1. CSi7 in Amm2, orthorhombic, point defect O(i)[0], periodic cell with 32 atoms: r2SCAN density of states within about 0.4 eV of the Fermi level 0.073 states/eV per atom
2. hcp aluminum, point defect Al(i)[0], periodic cell with 48 atoms: LDA (remark: doubtful) density of states within about 0.4 eV of the Fermi level 0.435 states/eV per atom
3. PdRuSi4 in R-3m, rhombohedral: r2SCAN density of states within about 0.4 eV of the Fermi level 0.336 states/eV per atom
4. ordered Ta0.5Nb0.5P in P-6m2, hexagonal: PBE density of states within about 0.4 eV of the Fermi level 0.534 states/eV per atom
5. tungsten disulphide, point defect V(S)[0] in a sheet, periodic cell with 36 atoms: PBE ionization potential 5.69 eV
6. Al3NP2 in P3m1, trigonal, point defect V(Al)[0] (next to 3 N and 1 P), 24-atom cell, μi = μi(pure element): MS2 (remark: doubtful: it includes the strain energy of another functional's geometry) formation energy 4.60 eV
7. (100)-oriented Hf2N2O surface in C2/m, monoclinic, d_slab = 17.8 Å: r2SCAN surface energy 1.80 J/m²
8. ordered Ge0.25Si0.75 in P2/m, monoclinic: PBE shortest distance between two atoms other than H 2.358 Å
9. (010)-oriented Al3NPAs surface in Imm2, orthorhombic, d_slab = 7.4 Å: HSE06@PBE electron affinity 3.69 eV
10. (001)-oriented NiPdSi2 surface in P2_1/m, monoclinic, d_slab = 5.9 Å: PBE density of states within about 0.2 eV of the Fermi level 0.543 states/eV per atom
11. (11-20)-oriented ordered Sc0.5In0.5N surface in P3m1, trigonal, d_slab = 5.3 Å: PBEsol electron affinity 3.56 eV
12. (110)-oriented MgAgAs-type PtTiGe surface, d_slab = 8.5 Å: PBE work function 4.22 eV